Calculated properties

compound; symmetry; system; theory; remark; result
HfO2; Pca21; C(O)-V(O) pair, charge +3, at a 3-fold site of O and a 4-fold site of O, C1 symmetry, local vibrational mode: the only one, mainly a stretch of O-C; r2SCAN; its lab check passed, but had no case like this; "isotope shift of the harmonic wavenumber (¹³C in place of ¹²C at the defect's C) -27.4 cm-1; isotope shift of the harmonic wavenumber (¹⁸O in place of ¹⁶O at an O 1.41 Å from the defect's C) -17.5 cm-1"
wurtzite GaN; P63mc; Li on Ga's site next to Mn on Ga's site, charge -2, Cs symmetry, local vibrational mode: the 7th highest of 8, in a phonon gap; r2SCAN; its lab check passed, but had no case like this; "isotope shift of the harmonic wavenumber (⁶Li in place of ⁷Li at the defect's Li) 9.3 cm-1; isotope shift of the harmonic wavenumber (¹⁵N in place of ¹⁴N at an N 2.03 Å from the defect's Li) -3.0 cm-1"
rhombohedral AlLaO3; R-3c; H(i)-H(i) pair, charge 0, Ci symmetry, local vibrational mode: the highest of 5, mainly a stretch of H-H; r2SCAN; -; "isotope shift of the harmonic wavenumber (D in place of H at both of the defect's H) -1157.0 cm-1; harmonic H/D wavenumber ratio (D in place of H at both of the defect's H) 1.414"
wurtzite ZnO; P63mc; Si on Zn's site next to a vacancy of Zn, charge 0, C1 symmetry, local vibrational mode: the 3rd highest of 5 found about its light atoms; r2SCAN; "its lab check passed, but had no case like this; further local modes may be missing"; isotope shift of the harmonic wavenumber (³⁰Si in place of ²⁸Si at the defect's Si) -11.4 cm-1
diamond-cubic Ge; Fd-3m; Ga on Ge's site next to interstitial O, at the measured lattice, charge -1, C1 but nearly Cs symmetry, local vibrational mode: the highest of 2, an asymmetric Ge-O-Ge stretch; r2SCAN; -; isotope shift of the harmonic wavenumber (¹⁸O in place of ¹⁶O at the defect's O) -43.0 cm-1
cubic Y2O3; Ia-3; N on O's site next to Si on Y's site, charge +3, C1 symmetry, local vibrational mode: the highest of 5, mainly a stretch of O-N; r2SCAN; its lab check passed, but had no case like this; "isotope shift of the harmonic wavenumber (¹⁵N in place of ¹⁴N at the defect's N) -16.9 cm-1; isotope shift of the harmonic wavenumber (¹⁸O in place of ¹⁶O at an O 1.40 Å from the defect's N) -25.1 cm-1"
zinc blende AsGa; F-43m; V(As)-H(i) pair, charge +2, C3v symmetry, local vibrational mode: the 2nd highest of 2, a bend or wag of H across its bond to Ga, 2-fold degenerate; r2SCAN; -; "isotope shift of the harmonic wavenumber (D in place of the defect's H) -146.9 cm-1; harmonic H/D wavenumber ratio (D in place of the defect's H) 1.391"
beta-CSi; -; C(Si)-H(i) pair, 3C polytype, charge 0, C3v symmetry, local vibrational mode: the highest of 5, mainly a stretch of C-H; r2SCAN; rough, as the stretch pulls hard on its neighbours; "isotope shift of the harmonic wavenumber (D in place of the defect's H) -762.3 cm-1; harmonic H/D wavenumber ratio (D in place of the defect's H) 1.364; isotope shift of the harmonic wavenumber (¹³C in place of ¹²C at a C 1.10 Å from the defect's H) -7.6 cm-1"
α-SnO; P4/nmm; Na on Sn's site next to interstitial H, charge 0, C1 symmetry, local vibrational mode: the highest of 3, mainly a stretch of O-H; r2SCAN; -; "isotope shift of the harmonic wavenumber (D in place of the defect's H) -917.8 cm-1; harmonic H/D wavenumber ratio (D in place of the defect's H) 1.374; isotope shift of the harmonic wavenumber (¹⁸O in place of ¹⁶O at an O 0.98 Å from the defect's H) -11.1 cm-1"